r2SCAN predicts that a C dangling bond (backed by three Si) near the interface of SiO2 on the polar faces of 4H-SiC (0.8 Å into the 4H-SiC from interface 2, the C face, (000-1), of 4H-SiC against SiO2, total charge 0, reaction: C-H + HCl → C-Cl + H2) (remark: one path at one site in one model; only H's modes are counted, with one too many at the saddle; not checked against measurements) has a ZPE correction to the forward barrier (H) of -0.104 eV, a zero-point vibrational energy (ZPVE) correction to the forward barrier height, deuterium case of -0.074 eV, a ZPE correction to the reverse activation energy (H) of 0.054 eV, a ΔZPE‡_rev (D) of 0.038 eV, a ZPE correction to ΔE_rxn with ordinary hydrogen (protium) of -0.158 eV and a ΔZPE of reaction for D of -0.112 eV. rev-vdW-DF2//r2SCAN+rVV10 predicts that the reaction Hf(NMe2)4 → C8H23HfN4* + H* (by C-H scission; Hf(NMe2)4 = tetrakis(dimethylamido)hafnium) at a full inhibitor layer of ethanol (bound by EtOH → C2H5O* + ½ H2; 5.9 per nm²), less one molecule per cell, on pristine Mo(110) (supercell area of 1.54 nm²) (remark: not checked against measurements; the reference layer relaxed to a lower form) has an apparent barrier (transition state vs. separated reactants) of 0.78 eV, an energy barrier with respect to the adsorbed state of 1.33 eV, a change in transition-state energy due to the inhibitor (inhibited − uninhibited, most favorable site on each) of 3.60 eV and a reaction energy from the separated reactants to the adsorbed products of -0.22 eV. ωB97M-V//r2SCAN+rVV10 gives the reaction nPrCOOH → C4H7O2* + H* (by O-H scission, opening one of the surface's Si-O bonds; nPrCOOH = butanoic acid) on amorphous SiO2 with 4.1 OH per nm² (1.45 nm² cell) (remark: not checked against measurements; one patch of a glass that a learned potential made; the slab has a lower form) a reaction energy from the separated reactants to the adsorbed products of -0.90 eV. harmonic transition-state theory on r2SCAN+rVV10//rev-vdW-DF2 predicts that the formation of Ta(NH)I* and HI* from Ta(NH)I2* and H* on the nitrogen-terminated (10-11) facet of ε-TaN (remark: the same calculation in rev-vdW-DF2 missed its lab check on barriers; no saddle, and the path may rise further) has a 200 °C forward rate constant per site at unit coverages, log10(k/s⁻¹) of -18.8, a 300 °C forward rate constant per site at unit coverages, log10(k/s⁻¹) of -13.3, a 400 °C forward rate constant per site at unit coverages, log10(k/s⁻¹) of -9.5 and a log10 of the site-normalized backward rate constant in s⁻¹ at unit coverages, 300 °C of 8.8. ωB97M-V//ωB97X-D3(BJ) predicts that the gas-phase dissociative ionization e⁻ + CH2FCH2 → CH2FCH⁺ (rearranged) + H + 2 e⁻ (parent molecule: 2-fluoroethyl radical) (remark: not checked against measurements) has a thermodynamic threshold (T = 0 K) of 11.45 eV. RPBE//r2SCAN+rVV10 predicts that the reaction HfCp2Cl2 → Hf(C5H5)2Cl* + Cl* (HfCp2Cl2 = dichlorobis(cyclopentadienyl)hafnium) on pristine W(110) (supercell area of 1.13 nm²) (remark: not checked against measurements) has a reaction energy with the products still adsorbed and the surface annealed, referenced to the separated reactants of 0.10 eV. r2SCAN+rVV10 gives layered hexagonal Ga0.75Sc0.25N alloyed with La (4.17% of the cation sublattice), flat layers imposed (no applied stress, one SQS realization with cell contents Ga34Sc12La2N48) a volume per cation of 23.91 Å³ and a lattice parameter ratio c/a of 1.344. binary-encounter-Bethe (BEB) theory on Hartree-Fock orbitals with an ωB97M-V threshold gives gaseous VOCl2 (name: dichlorooxovanadium) (remark: not checked against measurements; its ionization threshold is unsure; Hartree-Fock's electronic state may differ from DFT's) a maximum total ionisation cross section by electron impact of 9.98 Å² and an E(σ_max) for electron-impact ionization of 79 eV.